DFT results

| crystal | symmetry | case | theory | remark | result |
|---|---|---|---|---|---|
| CuAg$_3$Zn$_2$Si$_2$S$_8$ | C2, No. 5 | - | MVS | - | calculated E$_{gap}$ 2.40 eV |
| La3CoBi | R-3m | Al substituting for Co, 1 in 7 | DFT (PBEsol) | - | DOS within ~0.4 eV of E$_F$ 0.948 states/eV per atom |
| stannite CZGS | I$\bar{4}$2m, No. 121 | Si$_{\mathrm{Ge}}$, 1 in 5 | r2SCAN meta-GGA | - | substitutional energy -0.89 eV |
| RbCdInCl$_6$(11$\bar{2}$0) surface | P312, No. 149 | 10.0 Å film | N12 | - | ionization potential (IP) 7.18 eV |
| MgAg$_2$TiS$_4$(100) surface | I$\bar{4}$, No. 82 | 11.3 Å film | HSE06 hybrid DFT | - | mean nearest-neighbour distance 2.324 Å; film thickness measured between the outermost atomic centers 11.59 Å; minimum interatomic distance 2.167 Å |
| ScHf$_2$Zr$_4$ | R$\bar{3}$m, No. 166 | - | r2SCAN+SOC | doubtful: it includes the strain energy of another functional's geometry | E$_f$ 0.01 eV atom⁻¹ |
| PbSnSSe(10$\bar{1}$0) surface | R$\bar{3}$m, No. 166 | 4.8 Å film | rMS-RPBEl | doubtful: it includes the strain energy of another functional's geometry | specific surface energy 0.09 J/m² |
| Sr3V2O8 | R-3m | Al substituting for V, 12.5% Al | vdW-DF-cx | doubtful: the cell's symmetry or starting geometry may have kept it from a lower structure | largest local spin magnetic moment μ$_{spin}$ 0.480 μB |